Computed values

Ag3SiF8 [No. 21] by r²SCAN -> calculated band gap Eg 0.00 eV
RbURuO6 [Imma] by HSE06 -> calculated band gap Eg 2.04 eV